Calculations on a free-standing (110)-cut membrane of rutile-structured TiO₂ (P42/mnm) comprising 6 cationic layers (2×1 cell, bare, doped with 1 Zn for Ti and 1 O vacancy per 38 Å² cell, dopants in the outermost cation layer) with LDA on r2SCAN+rVV10 geometries (remark: the same calculation in r2SCAN+rVV10 missed its lab check) yield a segregation energy relative to the film centre, negative if favourable of -0.313 eV per Zn.